DFT results

Y₆P₅S (C2/m, No. 12); r2SCAN; field gradient Vzz (S): 0.07 ×10²¹ V/m²; field gradient's asymmetry (S): 0.35; quadrupole coupling size (S): 0.113 MHz; highest NQR line (S): 0.058 MHz